compound; symmetry; case; functional; remark; result
wurtzite GaN with Sc on 50% of the cation sites; -; (0001) film at +2% biaxial strain, one quasi-random Ga24Sc24N48 cell, uniform polarization reversal through the layered hexagonal structure; DFT (PBEsol); -; spontaneous polarisation along c, taken as half the switched charge 81.5 μC/cm2
ZnGaInO4; P2/m; Cr incorporated on the Ga sublattice (Cr(Ga)), Ga and Zn ordered in rows, charge +1, spin 1, about Cs symmetry, nucleus: Cr with 5 O at 1.75 to 2.09 Å, part of the defect and with the most spin; DD-PBE0 on HSE06 geometries; -; atomic spin population (Voronoi partitioning) 1.944 electrons
methylated amorphous SiO2 with 2.8 Si-CH3/nm² and 1.4 OH/nm² (model of SiOCH); -; "reaction C-H* + RuO4 → C-(RuO4·H)* at a full inhibitor layer of 1,3-dimethylimidazol-2-ylidene (bound by IMe + H* → C5H9N2*; 0.7 per nm²), 1.45 nm² surface unit cell, gas-phase pressure of 10 Pa"; transition-state theory on HSE06-D3(BJ)//r2SCAN+rVV10; "not checked against measurements; an unconfirmed saddle; one patch of a glass that a learned potential made; the slab may have a lower form; with estimated vibrations"; lg(k/s⁻¹) for the reaction starting from the adsorbed state, 250 °C 1.9
Al; Fm-3m; O-P pair (interstitial O and P on Al's site), 108-site supercell, 3.18 Å apart, sharing 2 host neighbours, O beside 4 Al; DFT (r2SCAN); not checked against measurements; binding energy (positive for attraction) 0.125 eV
the aqueous cleavage of the Si-Si bond of SiF-Si at a corner of a ten-atom cage cut from silicon and capped with H, as on a (111) face (a cluster model of silicon) by OH⁻; -; 3 further explicit waters, etchant at 1 mol/L, associative path; ωB97M-V/SMD//B3LYP-D4; "this method missed its lab check; the change with temperature is unreliable"; "Gibbs energy of activation at 80 °C taken as the largest increase from the reactants or any preceding minimum 59.8 kJ mol⁻¹; base-10 logarithm of the per-bond Eyring rate in s⁻¹ at 80 °C and an etchant concentration of 1 mol L⁻¹ 4.0"
otherwise clean Si(001)-2×1, with one Ge atom in the nearest like top site that isn't bonded to the site; -; "reaction SiH2* → SiH* + H* (decomposition of an adsorbed fragment; the group's H moves to a surface Si atom that is bonded to its site) bridging neighbouring atoms of two dimers in one row (Si and Si), 2.36 nm² cell"; transition-state theory on r2SCAN+rVV10; "this method missed its lab check on barriers; the reference surface relaxed to a lower form"; "log10 of the rate constant in s⁻¹ at 400 °C 6.0; log10 of the rate constant in s⁻¹ at 600 °C 7.7; log10 of the rate constant in s⁻¹ at 800 °C 8.7; log10 of the rate constant in s⁻¹ at 1000 °C 9.4"
electron ionization of gaseous MnO(OH)2 with neutral loss of MnO(OH) to leave OH⁺ and 2 free electrons; -; -; r2SCAN-D4//ωB97X-D3(BJ); not checked against measurements; E_th (thermochemical, 0 K) 16.78 eV
gas-phase dissociative ionization e⁻ + Mo(EtCp)(CO)(NO) → Mo(EtCp)(CO)⁺ + NO + 2 e⁻; -; -; r2SCAN-D4//ωB97X-D3(BJ); not checked against measurements; E_th (thermochemical, 0 K) 9.99 eV
atomic Rh adsorbed on Rh(111); -; -; r2SCAN+rVV10//rev-vdW-DF2; "the same calculation in rev-vdW-DF2 missed its lab check; the slab's lower magnetic state isn't used"; ΔE_form vs. Rh(s) 1.62 eV
H at an interstitial site in amorphous In-Ga oxide (In:Ga = 1:5 at. ratio); -; averaged over sites; DFT (r2SCAN); "a learned potential made the glass; not checked against measurements; some of its traps are shallow in r2SCAN, and may ionise in a larger cell"; energy of a hydroxyl with two nearby trapped electrons relative to the hydride in charge state -1 -0.24 eV
atomic oxygen adsorbed on CoSi(100) exposing both Co and Si atoms; -; -; optB88-vdW//rev-vdW-DF2; the same calculation in rev-vdW-DF2 missed its lab check; formation energy relative to H2O(g) and H2(g) -0.57 eV
bare monoclinic HfO2(-111); -; etch step SF6(g) → 3 F (each on 1 Hf) + SF3 (near the surface, with no covalent bond to it), where the SF3 is held as a cation (SF6 breaking its S-F bond), 1.31 nm² cell; HSE06-D3(BJ)//r2SCAN+rVV10; "not checked against measurements; the path was followed in a higher electronic state"; reaction energy relative to the separated reactants -0.39 eV
bimolecular surface reaction of Al(CH3)2 and WOF4 adsorbates to Al(CH3)2F and WOF3 adsorbates on the (110) face of tungsten; -; -; harmonic transition-state theory on rev-vdW-DF2; "this method missed its lab check on barriers; a bond is so stretched that an adsorbate may be little more than its pieces; only an estimate, as no saddle converged"; common logarithm of the rate constant of the back reaction in s⁻¹ per site, at 300 °C and unit coverages 1.8
La-doped wurtzite GaN with La on 16.7% of cation sites; -; (0001) thin film, in-plane biaxial strain +2%, one Ga40La8N48 quasirandom supercell, homogeneous ferroelectric switching along the path through the planar h-BN-like configuration; HSE06 on r2SCAN+rVV10 geometries; not checked against measurements; polarisation switching barrier 393.7 meV per formula unit
B-doped wurtzite GaN with B on 16.7% of cation sites; -; stress-free, Ga40B8N48 SQS supercell, one configuration, monodomain; DFT (PBEsol); "not checked against measurements; functionals disagree widely"; stress-form piezoelectric constant (e33) -0.34 C/m²
shorted metal-ferroelectric-metal structure of Pca2_1 Hf0.5Zr0.5O2(001) with Mo(110) as top and bottom electrodes; -; 8 cation planes thick, ordered alloy, bcc Mo strained to fit the film, abrupt single-domain model, polarization counted from cubic fluorite, with 1/6 O removed for each outermost cation at its top interface, polarized away from the top interface, at the interface that the polarization points toward; r2SCAN+rVV10; "not checked against measurements; the film reconstructed here"; "interfacial O–Mo contact density (O in the film, Mo in the electrode) 11.4 per nm²; closest O(film)···Mo(electrode) contact 2.12 Å; average O(film)–Mo(electrode) contact distance 2.18 Å; interfacial Hf–Mo contact density (Hf in the film, Mo in the electrode) 13.9 per nm²; closest Hf(film)···Mo(electrode) contact 2.78 Å; average Hf(film)–Mo(electrode) contact distance 3.28 Å"